Relaxed structures from a DFT study of cleavage through a sheet of interstitial Fe in the (111) plane of Si (Fd-3m); 1.95 Fe per nm² or 1 per 4 primitive cells of the plane, neutral cell, cut between atomic planes 2.36 Å apart

They can include metastable forms, forms that only their symmetry keeps from distorting, and reference structures, such as a clean host or a free molecule. Many lattices were held, and may come from another functional. Learned potentials proposed many of the starting structures, and made any amorphous part.

A slab (1 Fe and 48 Si atoms, net moment 6 μB), relaxed in r2SCAN with the first 16 atoms held:
49
Lattice="7.6933 0 0 3.8467 6.6626 0 0 0 29" pbc="T T F"
Si 3.844 0 12.532
Si 7.691 0 12.532
Si 5.767 3.331 12.532
Si 9.614 3.331 12.532
Si 1.921 1.11 13.317
Si 5.767 1.11 13.317
Si 3.844 4.442 13.317
Si 7.691 4.442 13.317
Si 1.921 1.11 15.672
Si 5.767 1.11 15.672
Si 3.844 4.442 15.672
Si 7.691 4.442 15.672
Si 3.844 2.221 16.458
Si 7.691 2.221 16.458
Si 5.767 5.552 16.458
Si 9.614 5.552 16.458
Si 3.844 1.141 5.852
Si 7.691 1.141 5.851
Si 1.92 0.014 6.338
Si 5.768 0.014 6.338
Si 5.767 4.5 7.118
Si 9.614 4.5 7.118
Si 3.844 3.112 7.169
Si 7.691 3.112 7.168
Si 5.767 5.483 9.335
Si 9.614 5.483 9.335
Si 3.844 2.284 9.404
Si 7.691 2.283 9.402
Si 3.844 6.653 10.077
Si 7.691 6.653 10.077
Si 1.92 3.319 10.249
Si 5.768 3.319 10.249
Si 3.844 2.221 18.801
Si 7.691 2.21 18.82
Si 5.758 5.559 18.819
Si 9.624 5.559 18.819
Si 3.844 0.003 19.569
Si 1.923 3.331 19.568
Si 5.765 3.331 19.568
Si 7.691 0 19.661
Si 3.844 0.019 21.917
Si 1.938 3.323 21.917
Si 5.75 3.323 21.917
Si 7.691 0.001 22.065
Si 7.691 4.442 22.652
Si 1.926 1.114 22.799
Si 5.762 1.114 22.799
Si 3.844 4.438 22.801
Fe 3.844 2.221 23.633

A slab (1 Fe and 48 Si atoms, net moment 2 μB), relaxed in r2SCAN with the first 16 atoms held:
49
Lattice="7.6933 0 0 3.8467 6.6626 0 0 0 29" pbc="T T F"
Si 3.845 0 12.532
Si 7.691 0 12.532
Si 5.768 3.331 12.532
Si 9.615 3.331 12.532
Si 1.922 1.11 13.317
Si 5.768 1.11 13.317
Si 3.845 4.442 13.317
Si 7.691 4.442 13.317
Si 1.922 1.11 15.672
Si 5.768 1.11 15.672
Si 3.845 4.442 15.672
Si 7.691 4.442 15.672
Si 3.845 2.221 16.458
Si 7.691 2.221 16.458
Si 5.768 5.552 16.458
Si 9.615 5.552 16.458
Si 3.845 1.141 5.85
Si 7.691 1.141 5.85
Si 1.922 0.018 6.339
Si 5.768 0.017 6.338
Si 5.768 4.502 7.119
Si 9.615 4.502 7.118
Si 3.845 3.112 7.168
Si 7.692 3.112 7.168
Si 5.768 5.479 9.337
Si 9.615 5.48 9.335
Si 3.844 2.283 9.402
Si 7.692 2.283 9.402
Si 3.845 6.652 10.077
Si 7.692 6.652 10.077
Si 1.922 3.316 10.25
Si 5.768 3.315 10.25
Si 5.768 5.598 18.738
Si 9.615 5.559 18.744
Si 3.856 2.244 18.912
Si 7.681 2.244 18.912
Si 5.768 3.443 19.635
Si 3.833 6.615 19.582
Si 7.703 6.615 19.582
Si 9.615 3.391 19.667
Si 3.881 5.72 21.776
Si 7.655 5.72 21.776
Si 5.768 4.181 21.891
Si 9.615 4.367 21.895
Si 1.922 2.19 22.695
Si 5.768 2.046 22.862
Fe 5.768 6.343 23.043
Si 3.801 1.013 23.286
Si 7.735 1.013 23.286

A slab (1 Fe and 48 Si atoms), relaxed in r2SCAN with the first 16 atoms held:
49
Lattice="7.6933 0 0 3.8467 6.6626 0 0 0 29" pbc="T T F"
Si 3.843 0.002 12.532
Si 7.69 0.002 12.532
Si 5.766 3.333 12.532
Si 9.613 3.333 12.532
Si 1.92 1.113 13.317
Si 5.766 1.113 13.317
Si 3.843 4.444 13.317
Si 7.69 4.444 13.317
Si 1.92 1.113 15.673
Si 5.766 1.113 15.673
Si 3.843 4.444 15.673
Si 7.69 4.444 15.673
Si 3.843 2.223 16.458
Si 7.69 2.223 16.458
Si 5.766 5.554 16.458
Si 9.613 5.554 16.458
Si 1.92 0.049 5.84
Si 5.766 0.049 5.84
Si 3.843 1.155 6.396
Si 7.69 1.156 6.395
Si 3.843 3.348 7.146
Si 7.69 3.349 7.143
Si 5.766 4.739 7.153
Si 9.614 4.739 7.153
Si 3.843 2.319 9.359
Si 7.69 2.317 9.354
Si 5.767 5.502 9.389
Si 9.612 5.502 9.389
Si 3.843 0.021 10.087
Si 7.69 0.02 10.086
Si 5.768 3.332 10.244
Si 9.611 3.332 10.244
Si 3.843 2.086 18.732
Si 5.718 5.451 18.789
Si 9.662 5.451 18.789
Si 7.69 2.262 18.93
Si 7.69 6.495 19.507
Si 3.843 6.631 19.632
Si 1.999 3.265 19.817
Si 5.687 3.265 19.817
Fe 3.843 1.844 20.883
Si 7.69 6.091 21.848
Si 5.919 4.503 21.916
Si 9.461 4.503 21.916
Si 3.843 5.545 21.933
Si 7.69 1.145 22.104
Si 2.091 2.234 22.301
Si 5.595 2.234 22.301
Si 3.843 1.166 23.442

A slab (1 Fe and 48 Si atoms, net moment 4 μB), relaxed in r2SCAN with the first 16 atoms held:
49
Lattice="7.6933 0 0 3.8467 6.6626 0 0 0 29" pbc="T T F"
Si 3.844 0 12.532
Si 7.691 0 12.532
Si 5.768 3.331 12.532
Si 9.614 3.331 12.532
Si 1.921 1.11 13.317
Si 5.768 1.11 13.317
Si 3.844 4.442 13.317
Si 7.691 4.442 13.317
Si 1.921 1.11 15.672
Si 5.768 1.11 15.672
Si 3.844 4.442 15.672
Si 7.691 4.442 15.672
Si 3.844 2.221 16.458
Si 7.691 2.221 16.458
Si 5.768 5.552 16.458
Si 9.614 5.552 16.458
Si 3.844 1.142 5.851
Si 7.691 1.142 5.854
Si 1.921 0.016 6.338
Si 5.768 0.016 6.338
Si 5.767 4.502 7.118
Si 9.614 4.502 7.118
Si 3.844 3.112 7.169
Si 7.691 3.114 7.169
Si 5.767 5.484 9.335
Si 9.614 5.484 9.335
Si 3.844 2.285 9.405
Si 7.691 2.284 9.403
Si 3.844 6.654 10.078
Si 7.691 6.653 10.078
Si 1.92 3.32 10.25
Si 5.768 3.32 10.25
Si 3.844 2.221 18.797
Si 7.691 2.206 18.821
Si 5.755 5.56 18.822
Si 9.627 5.56 18.822
Si 3.844 0.002 19.56
Si 1.923 3.331 19.558
Si 5.766 3.331 19.558
Si 7.691 0 19.672
Si 3.844 0.025 21.905
Si 1.943 3.313 21.904
Si 5.746 3.313 21.904
Si 3.844 6.659 22.082
Si 7.691 4.439 22.531
Si 1.938 1.117 22.798
Si 5.751 1.117 22.798
Si 3.844 4.417 22.792
Fe 3.844 2.218 23.706

A periodic cell of the crystal with a sheet of the guest (FeSi48, net moment 2 μB), relaxed in r2SCAN with its height free:
{"group": "P3m1", "cell": {"a": 7.693, "c": 18.848}, "sites": [["Fe", "1c", "2/3", "1/3", 0.0216], ["Si", "1a", 0, 0, 0.1062], ["Si", "1a", 0, 0, 0.231], ["Si", "1a", 0, 0, 0.6052], ["Si", "1a", 0, 0, 0.7302], ["Si", "1b", "1/3", "2/3", 0.0621], ["Si", "1b", "1/3", "2/3", 0.4384], ["Si", "1b", "1/3", "2/3", 0.5633], ["Si", "1b", "1/3", "2/3", 0.9379], ["Si", "1c", "2/3", "1/3", 0.2719], ["Si", "1c", "2/3", "1/3", 0.3968], ["Si", "1c", "2/3", "1/3", 0.7704], ["Si", "1c", "2/3", "1/3", 0.8948], ["Si", "3d", 0.0001, 0.5, 0.6049], ["Si", "3d", 0.0009, 0.5005, 0.7299], ["Si", "3d", 0.0017, 0.5008, 0.105], ["Si", "3d", 0.1666, 0.3332, 0.7719], ["Si", "3d", 0.1667, 0.3335, 0.3967], ["Si", "3d", 0.1671, 0.3342, 0.2716], ["Si", "3d", 0.1673, 0.3346, 0.8969], ["Si", "3d", 0.33, 0.165, 0.0635], ["Si", "3d", 0.3323, 0.1662, 0.9379], ["Si", "3d", 0.3332, 0.1666, 0.5634], ["Si", "3d", 0.3332, 0.1666, 0.4384], ["Si", "3d", 0.5005, 0.0009, 0.2298]]}

A slab (1 Fe and 48 Si atoms, net moment 2 μB), relaxed in r2SCAN with the first 16 atoms held:
49
Lattice="7.6933 0 0 3.8467 6.6626 0 0 0 29.8" pbc="T T F"
Si 3.847 0.009 12.526
Si 7.695 0.009 12.526
Si 5.771 3.34 12.52
Si 9.618 3.34 12.526
Si 1.924 1.12 13.311
Si 5.771 1.121 13.308
Si 3.849 4.45 13.308
Si 7.693 4.45 13.308
Si 1.924 1.12 15.664
Si 5.771 1.12 15.665
Si 3.848 4.45 15.665
Si 7.694 4.45 15.665
Si 9.618 5.561 16.448
Si 3.847 2.23 16.45
Si 7.695 2.23 16.45
Si 5.771 5.562 16.45
Si 1.924 1.12 6.318
Si 5.771 1.119 6.32
Si 3.847 4.451 6.32
Si 7.695 4.451 6.32
Si 3.847 2.23 7.013
Si 7.695 2.23 7.013
Si 5.771 5.562 7.013
Si 9.618 5.561 7.016
Si 3.847 2.23 9.391
Si 7.695 2.23 9.391
Si 5.771 5.562 9.391
Si 9.618 5.561 9.395
Si 3.847 0.01 10.168
Si 7.695 0.01 10.168
Si 5.771 3.34 10.164
Si 9.618 3.34 10.168
Si 3.856 2.235 18.813
Si 7.686 2.235 18.813
Si 5.771 5.552 18.813
Si 9.618 5.561 18.792
Si 3.85 0.008 19.562
Si 7.692 0.008 19.562
Si 5.771 3.34 19.645
Si 9.618 3.343 19.562
Si 9.618 3.361 21.911
Si 7.712 6.662 21.911
Si 11.524 6.662 21.911
Si 5.771 3.34 22.046
Si 1.924 1.12 22.646
Si 5.771 1.12 22.795
Si 3.848 4.451 22.795
Si 7.694 4.451 22.795
Fe 9.618 5.561 23.59
